Calculated properties

| compound | symmetry | system | method | remark | result |
|---|---|---|---|---|---|
| amorphous Ta2O5 with 4.7 OH per nm² | - | reaction [C4H9S]* + Ru(tmm)(CO)3 → [C4H9S]Ru(tmm)(CO)2* + CO (Ru(tmm)(CO)3 = tricarbonyl(trimethylenemethane)ruthenium) at a full inhibitor layer of butanethiol (bound by BuSH + OH* → C4H9S* + H2O; 3.1 per nm²), 1.27 nm² cell, gas at 10 Pa | transition-state theory on rev-vdW-DF2//r2SCAN+rVV10 | not checked against measurements; an unconfirmed saddle; one patch of a glass that a learned potential made; the slab has a lower form; with estimated vibrations | log10 of the net rate per site in s⁻¹, ignoring competing reactions (150 °C) -18.5; log10 of the net rate per site in s⁻¹, ignoring competing reactions (250 °C) -15.2; log10 of the net rate per site in s⁻¹, ignoring competing reactions (350 °C) -12.9 |
| scission of surface-bound IrCl(CO) into surface-bound IrCl and CO on the Al/Ir termination of IrAl(110) | - | - | rev-vdW-DF2 | this method missed its lab check | activation barrier from the adsorbed reactant 0.98 eV |
| second transition state in the aqueous cleavage of the Ge-O bond of GeF3-OSiH3 (a cluster model of SiGe's oxide) by H3PO4 | - | 3 further explicit waters, etchant at 1 mol/L, associative path; at this point: Ge-O forms | ωB97M-V/SMD//B3LYP-D4 | - | Ge-O Wiberg bond order (bond to the leaving group) 0.69; intrinsic atomic orbital charge on the central Ge 1.87 e; intrinsic atomic orbital charge on the leaving O -0.96 e; Ge-O Wiberg bond order (forming bond) 0.04 |
| amorphous In2O3 | - | O atom (bonded to 3 In at 2.10 to 2.12 Å), defect-free, quenched sample 4 | LAK on r2SCAN geometries | such values missed their lab check; a learned potential made the glass | quadrupole coupling C_Q of ¹⁷O 4.41 MHz |
| amorphous InGaZnO4 | - | O atom (neighbours Ga at 1.95 Å (which has 4 O), Zn at 2.11 Å (4 O), Zn at 2.17 Å (5 O), In at 2.20 Å (5 O); 2.24 Å from the defect) at an O vacancy (charge +2; the missing O was bonded to 1 In, 1 Ga and 2 Zn; nearest metals Zn at 1.9 Å, Ga at 2.4 Å, Zn at 2.5 Å, In at 2.6 Å and Ga at 3.4 Å) | LAK on r2SCAN geometries | such values missed their lab check; a learned potential made the glass; includes a lasting rearrangement of the glass | quadrupole coupling C_Q of ¹⁷O -2.89 MHz; field-gradient asymmetry η 0.49 |
| Si(100)-(2×1):H with one H bonded to each Si of every dimer | - | band of the rock of CH3 bonded to C (mixed with the C-C stretch of CH2 bonded to C and Si; C-C stretch of CH3 bonded to C; the higher in wavenumber of 2 such; one mode per cell) at the reacting site after the step Si-H* + Si(nPr)(OMe)3 → Si-Si(nPr)(OMe)2* + MeOH, cell area 1.2 nm² | rev-vdW-DF2 | not checked against measurements; the product may have lower forms | infrared intensity (per cell, field normal to the surface) 1.6 km/mol |
| cation-codoped polar orthorhombic HfO2 containing Lu (3.12% of cation sites) and Ta (3.12% of cation sites) | - | zero stress, single Hf30LuTaO64 SQS, homogeneous polarization switching via the tetragonal phase | r2SCAN+rVV10 | - | volume per cation site (at the transition state) 33.26 Å³; calculated band gap (at the transition state) 4.41 eV |
| amorphous 2:1:1 indium-gallium-zinc oxide | - | Zn atom (bonded to 4 O at 1.87 to 2.10 Å), pristine, quenched model 5 | HSE06 on r2SCAN geometries | such values missed their lab check; a learned potential made the glass | quadrupole coupling C_Q of ⁶⁷Zn -22.7 MHz |
| NH3 adsorbed on Ru(0001) precovered with 1.3 dmbd per nm² | - | 1.59 nm² cell, dmbd: 2,3-dimethylbutadiene | r2SCAN+rVV10//rev-vdW-DF2 | the same calculation in rev-vdW-DF2 missed its lab check on clean surfaces | adsorption energy (negative if bound) -1.08 eV |
| RhF3 adsorbed on Si-terminated MnP-type RhSi(011) (axes b < a < c) | - | - | rev-vdW-DF2 | - | zero-point energy change on adsorption 0.04 eV; net Bader charge on the adsorbate -1.55 e; work function change on adsorption (one adsorbate per 1.58 nm²) 0.83 eV; highest harmonic wavenumber of the adsorbate 592 cm-1 |
| wurtzite-structure AlN containing 16.7 at.% calcium and 16.7 at.% hafnium relative to total cations | - | (0001) layer biaxially strained by +2%, one Al32Ca8Hf8N48 quasirandom cell, no configurational averaging | DFT (r2SCAN) | not checked against measurements | static permittivity perpendicular to c (at fixed strain) 10.05; static permittivity along c (at fixed strain) 13.28 |
| a-HfO2 slab with 6.7 surface OH per nm² | - | reaction [I]* + Hf(NMe2)4 → NMe2* + [I]Hf(NMe2)3 (Hf(NMe2)4 = tetrakis(dimethylamido)hafnium) at a full inhibitor layer of iodoethane (bound by EtI → C2H5* + I*; 1.7 per nm²), less one molecule per cell,, 1.19 nm² supercell | ωB97M-V//r2SCAN+rVV10 | not checked against measurements; one patch of a glass that a learned potential made; other bonds change too; the separated products may be too high | reaction energy (from the separated reactants to the separated products) -0.62 eV |
| amorphous 1:1:4 indium-gallium-zinc oxide | - | O atom (bonded to 1 In, 1 Ga and 1 Zn; 3.15 Å from the defect) at interstitial H (charge -1; as a hydroxyl; nearest metals Ga at 2.4 Å, Zn at 2.5 Å, Zn at 2.6 Å, Ga at 2.8 Å and Ga at 3.0 Å) | DFT (r2SCAN) | such values missed their lab check; a learned potential made the glass; it may ionize in a larger cell; metals trap two of the electrons, and in HSE06 such forms are almost never as stable as charge +1 | quadrupole coupling C_Q of ¹⁷O 5.25 MHz; field-gradient asymmetry η 0.39 |
| AlNi | Pm-3m, cubic | pair of oxygen atoms substituting for nickel in off-center positions, isostructural with CsCl, 108 atomic sites per supercell | RPBE on rescaled r2SCAN geometries | not checked against measurements; may include binding to the vacancy beside O; the two sharing one site, which wasn't tried, may be lower; the interaction reaches far, so further shells and periodic images may matter; only an order of magnitude, with no vibrational entropy | log10 of the equilibrium pairing constant (the pairs' concentration over the product of the lone atoms', all per host atom, in dilute solution at 100 °C) 15.5; log10 of the equilibrium pairing constant (the pairs' concentration over the product of the lone atoms', all per host atom, in dilute solution at 400 °C) 8.4 |
| gas-phase reaction W(CH3)6 → W(CH2)(CH3)4 + CH4 | - | - | transition-state theory on ωB97M(2)//PBE0-D3(BJ) with Lindemann falloff | the same calculation in ωB97M-V missed its lab check on main-group rates | log10 of the rate constant in s⁻¹ (300 °C, in 100 Pa of N2) 1.2 |
| amorphous WO3 with 4.1 OH per nm² (a model of tungsten's native oxide) | - | reaction O-H* + Hf(NMe2)4 → O-Hf(NMe2)3* + HNMe2 (Hf(NMe2)4 = tetrakis(dimethylamido)hafnium) at a full inhibitor layer of trimethoxy(propyl)silane (bound by Si(nPr)(OMe)3 + H* → SiC5H13O2* + CH4O; 2.0 per nm²), less one molecule per cell,, 1.46 nm² cell, gas at 10 Pa | transition-state theory on r2SCAN+rVV10 | not checked against measurements; from a constrained structure, not a true saddle; one patch of a glass that a learned potential made; with estimated vibrations | log10 of the net rate per site in s⁻¹, ignoring competing reactions (150 °C) 2.2; log10 of the net rate per site in s⁻¹, ignoring competing reactions (250 °C) 0.7; log10 of the net rate per site in s⁻¹, ignoring competing reactions (350 °C) -0.2 |
| TiN(111), with a full layer of O in the places of the next N, and H on one O in three | - | Al atom (bonded to 3 C, and to O of the surface) of intact adsorbed AlEt3, coverage 1.08 per nm² | r2SCAN on r2SCAN+rVV10 geometries | an idealized termination | Bader charge of Al (ground state) 2.31 e; Bader charge of Al (with the core hole, counting its charge) 2.40 e; adsorbate's gain of Bader electrons with the core hole (which overstates the charge transfer) 0.29 |
| gas-phase conversion of AlH(CH3)2 to AlH(SiCl3)(CH3) via silylation by Si2Cl6 with release of SiCl3CH3 | - | - | PW6B95-D3(BJ)//ωB97X-D3(BJ) | not checked against measurements | activation enthalpy at 298 K (from separated reactants, singlet path) 74.3 kJ/mol |
| free-standing ZrO2(111) (cubic P-43m parent phase, thickness of 5 cation layers) | - | H2O adsorbed on both faces, 4 per 45 Å² on each | r2SCAN on r2SCAN+rVV10 geometries | not checked against measurements | energy of the crystal that it was cut from relative to the bulk monoclinic (P21/c) phase 112.2 meV per cation |
| Fe | Im-3m, cubic | sheared along [100] on (001), cell otherwise free to relax | DFT (PBEsol) | - | distance between the Fe-Fe neighbours that the load stretches most (at 17.5% shear strain) 2.583 Å; distance between the Fe-Fe neighbours that the load stretches most (at 18.4% shear strain) 2.593 Å; distance between the Fe-Fe neighbours that the load stretches most (at 18.8% shear strain) 2.598 Å; distance between the Fe-Fe neighbours that the load stretches most (at 19.2% shear strain) 2.603 Å |
| single gas-phase pair of neutral Sr and In atoms | - | lowest potential curve found, separated-atom asymptote set to zero | scalar-relativistic CCSD(T) | not checked against measurements | interaction energy (0.9 Å apart) 350.7 eV; interaction energy (1 Å apart) 223.5 eV; interaction energy (1.1 Å apart) 147.7 eV; interaction energy (1.2 Å apart) 100.4 eV; interaction energy (1.3 Å apart) 69.59 eV; interaction energy (1.4 Å apart) 48.86 eV |
| Al | Fm-3m | randomly placed interstitial B atoms, 12.0 per 100 lattice sites | r2SCAN on PBEsol geometries | - | rough share of the projected density of states at the Fermi level (on Al) 81 %; rough share of the projected density of states at the Fermi level (on B) 19 % |
| a-SiO2 slab with 4.1 surface OH per nm² | - | reaction OH* + APTES → C9H22NO3Si* + H2O (APTES = (3-aminopropyl)triethoxysilane), 1.45 nm² supercell | r2SCAN+rVV10 | one patch of a glass that a learned potential made; the slab has a lower form | H-O distance at the transition state (a bond that the reaction forms) 1.20 Å; Si-N distance at the transition state (a bond that the reaction forms) 1.80 Å; N-H distance at the transition state (a bond that the reaction breaks) 1.30 Å; Si-O distance at the transition state (a bond that the reaction breaks) 2.06 Å; lower bound on the transition state's imaginary frequency 1038 cm-1 |
| an extra Ca atom in fluorosilicate glass (SiOF) with 7% F | - | Fermi level at mid-gap | DFT (r2SCAN) | not checked against measurements; the glass is a bond-switching model | most stable charge state 2 e |